First-principles data

SrMg3Sn2 (C2/m)
functional: r2SCAN meta-GGA
resistivity–mean free path product along the worst axis: 186 ×10⁻¹⁶ Ω m²

Ca₂ZnGa₃ (Cm, no. 8)
functional: r2SCAN meta-GGA
resistivity–mean free path product along the worst axis: 28.2 ×10⁻¹⁶ Ω m²

Hf2TaAl (P4/mmm)
functional: r2SCAN meta-GGA
resistivity–mean free path product along the worst axis: 21.8 ×10⁻¹⁶ Ω m²

K2PaNpSe4 (P2/m)
functional: r²SCAN+rVV10
resistivity–mean free path product along the worst axis: 218 ×10⁻¹⁶ Ω m²
transport spin polarisation: 100 %